1. amorphous HfO2 surface with an OH density of 6.7 nm⁻², reaction [C2H2N3]* + HfCp(NMe2)3 → NMe2* + [C2H2N3]Hf(C5H5)(NMe2)2* (HfCp(NMe2)3 = (cyclopentadienyl)tris(dimethylamido)hafnium) at a full inhibitor layer of 1,2,4-triazole (bound by triazole + OH* → C2H2N3* + H2O; 4.2 per nm²), less one molecule per cell,, cell footprint 1.19 nm², gas pressure set to 10 Pa: transition-state theory on rev-vdW-DF2//r²SCAN+rVV10 (remark: not checked against measurements; an unconfirmed saddle; one patch of a glass that a learned potential made; the product can fall back, so it assumes a further step that takes 1 s; with estimated vibrations) lg(r_net / s⁻¹) per site, competing pathways excluded, T = 150 °C -15.7, lg(r_net / s⁻¹) per site, competing pathways excluded, T = 250 °C -15.0, lg(r_net / s⁻¹) per site, competing pathways excluded, T = 350 °C -15.7
2. amorphous SiO2 surface with an OH density of 4.1 nm⁻², reaction Mo(CO)6 → Mo(CO)5* + CO at a full inhibitor layer of (dimethylamino)dimethyl(octyl)silane (bound by SiMe2(nOct)(NMe2) + H* → SiC10H23* + C2H7N; 2.8 per nm²), less one molecule per cell,, cell footprint 1.45 nm², gas pressure set to 10 Pa: transition-state theory on r²SCAN+rVV10 (remark: not checked against measurements; one patch of a glass that a learned potential made; the reference layer relaxed to a lower form; the slab has a lower form; with estimated vibrations) lg(r_net / s⁻¹) per site, competing pathways excluded, T = 150 °C -13.1, lg(r_net / s⁻¹) per site, competing pathways excluded, T = 250 °C -10.7, lg(r_net / s⁻¹) per site, competing pathways excluded, T = 350 °C -9.1
3. clean ruthenium (0001) surface, reaction Hf(NMe2)4 → C8H23HfN4* + H* (by C-H scission; Hf(NMe2)4 = tetrakis(dimethylamido)hafnium) at a full inhibitor layer of pentanenitrile (bound by BuCN → C5H8N* + ½ H2; 2.5 per nm²), less one molecule per cell,, cell footprint 1.57 nm², gas pressure set to 10 Pa: transition-state theory on rev-vdW-DF2//r²SCAN+rVV10 (remark: not checked against measurements; a higher saddle may lie on the way; an unconfirmed saddle; assumes that the H is carried off; no path to this product was searched; with estimated vibrations) lg(r_net / s⁻¹) per site, competing pathways excluded, T = 150 °C 4.1, lg(r_net / s⁻¹) per site, competing pathways excluded, T = 250 °C 4.1, lg(r_net / s⁻¹) per site, competing pathways excluded, T = 350 °C 4.0
4. amorphous Si3N4 surface with 4.3 NH2 nm⁻² and 4.3 NH nm⁻², reaction [C6H12BO2]* + Ru(tmm)(CO)3 → [C6H12BO2]Ru(tmm)(CO)2* + CO (Ru(tmm)(CO)3 = tricarbonyl(trimethylenemethane)ruthenium) at a full inhibitor layer of pinacolborane (bound by HBpin + H* → BC6H12O2* + H2; 1.7 per nm²), less one molecule per cell,, cell footprint 1.16 nm², gas pressure set to 10 Pa: transition-state theory on rev-vdW-DF2//r²SCAN+rVV10 (remark: not checked against measurements; its edge-sharing tetrahedra may be unusually reactive; one patch of a glass that a learned potential made; the slab has a lower form; with estimated vibrations) lg(r_net / s⁻¹) per site, competing pathways excluded, T = 150 °C -17.6, lg(r_net / s⁻¹) per site, competing pathways excluded, T = 250 °C -14.2, lg(r_net / s⁻¹) per site, competing pathways excluded, T = 350 °C -11.9